Simulation summary

DFT (LDA) run on TaCo2Al [P4/mmm] finished: density of states within about 0.2 eV of the Fermi energy = 0.749 states/eV per atom, mean Fermi velocity ⟨vF⟩ = 3.593 10⁵ m/s
WC run on orthorhombic ZrTa2VN4 [Cmmm], at 3 GPa finished: density of states within about 0.2 eV of the Fermi energy = 0.464 states/eV per atom, DOS spin polarization near EF = 4.25 %
DFT (PBEsol) run on cubic arsenic monoselenide [Fm-3m] (remark: doubtful) finished: density of states within about 0.2 eV of the Fermi energy = 0.642 states/eV per atom, mean Fermi velocity ⟨vF⟩ = 12.81 10⁵ m/s
DFT (PBEsol) run on tetragonal PtZrP2 [P4/nmm] finished: density of states within about 0.2 eV of the Fermi energy = 0.469 states/eV per atom